Q: What does r²SCAN give for O-site As (As_O) in rhombohedral ZnInGaO4 (#160) (ordered structure, O site coordinated by 1 Ga and 3 Zn, neutral charge state, 1 unpaired electron)?
A: The distance from As to Zn (the 3rd nearest Zn) is 2.38 Å and the stretching force constant between As and Zn (the 3rd nearest Zn) is 4.7 eV/Å².